compound & symmetry & theory & result \\
\hline
Sr6Cu3P5 & P42mc & r2SCAN+rVV10 & enthalpy of formation -0.95 eV/atom \\
trigonal Br₆CeCsLi & P3̄1c & r2SCAN+rVV10 & m* of holes parallel to the (001) plane 8.0 m₀; hole effective mass along c 26 m₀ \\